According to r²SCAN, Tc on Ga's site in zinc-blende GaAs (F-43m) (charge 0) has a 4-atom average of the As net atomic charge (Bader) at 2.4 Å from the defect center of -0.55 e and a 11-atom average of the Ga net atomic charge (Bader) at 4.0 Å from the defect center of 0.65 e.

According to r²SCAN, the V(As)–Be(Ga) center in CuAu-type As2GaIn (net charge 0 e, In/Ga ordering on alternate (001) planes, unlike the near-random real alloy) (remark: the vacancy's electrons may be shared out unevenly) has a 2-atom average of the As net atomic charge (Bader) at 2.8 Å from the defect center of -1.05 e, a Bader effective charge of an individual As atom at a distance of 2.9 Å from the defect center of -1.06 e, a 2-atom average of the In net atomic charge (Bader) at 3.1 Å from the defect center of 0.50 e, a Bader effective charge of an individual Ga atom at a distance of 3.9 Å from the defect center of 0.60 e, a 2-atom average of the Ga net atomic charge (Bader) at 4.2 Å from the defect center of 0.68 e and a 2-atom average of the As net atomic charge (Bader) at 4.2 Å from the defect center of -0.67 e.